Computed values

According to DFT (LDA), helvine (Be$_3$Mn$_4$Si$_3$O$_{12}$S) (remark: in its own antiferromagnetic order) has a magnetic moment per atom of 0.00 Bohr magnetons per atom.
According to SCAN, chalcanthite (CuSO$_4$·5H$_2$O) has a magnetic moment per atom of 0.05 Bohr magnetons per atom.
At the BLYP level, GdB6 (Pm-3m) (remark: in its own antiferromagnetic order) shows a magnetic moment per atom of 0.00 Bohr magnetons per atom.
According to revPBE, orthorhombic BaCoF$_4$ (Cmc2$_1$, No. 36) (remark: in its own antiferromagnetic order) has a magnetic moment per atom of 0.00 Bohr magnetons per atom.